First-principles data

1. pseudomorphic copper film two atomic layers thick on (111)-oriented platinum: DFT (PBEsol) (remark: the added element's arrangement is assumed) d-band center ε_d (top-layer Cu, vs. E_F) -2.22 eV